Computed values

Crystal  System  Theory  Remark  ⁷¹Ga quadrupolar coupling constant C_Q [MHz]
amorphous InGaZnO4  Ga atom (bonded to 4 O; 3.02 Å from the defect) at an O vacancy holding one H (charge -1; as H on metal; the missing O was bonded to 1 Ga and 2 Zn; nearest metals Zn at 1.9 Å, Ga at 2.0 Å, Zn at 2.1 Å, Ga at 2.6 Å and Zn at 2.9 Å)  LAK on r²SCAN geometries  such values missed their lab check; a learned potential made the glass; metals trap two of the electrons, and in HSE06 such forms are almost never as stable as charge +1; includes a lasting rearrangement of the glass  -17.0